compound	system	method	remark	C_Q(¹⁷O) [MHz]	ηQ
a-InGaZnO4 cooled at a rate of 3 × 10¹² K/s	O atom (bonded to 2 In and 1 Ga; to 3 In and 1 Ga without the defect; 3.45 Å from the defect) at an O vacancy (charge 0; the missing O was bonded to 3 In; nearest metals In at 1.7 Å, In at 2.1 Å, In at 2.4 Å, Ga at 2.9 Å and Ga at 3.5 Å)	r²SCAN	such values missed their lab check; a learned potential made the glass	3.22	0.42